1. BaCaZnBi2 in Cmc21: r2SCAN+rVV10 upper limit on the depth of the polar energy well 35.4 meV per atom, nonpolar reference energy per atom above the polar state 35.4 meV per atom